Calculated properties

Ga6ZnLa [P4/mmm] was studied in r²SCAN, where its a-axis plasma energy equals 7.1 eV and its Drude plasma energy ħω_p in the c direction equals 3.2 eV.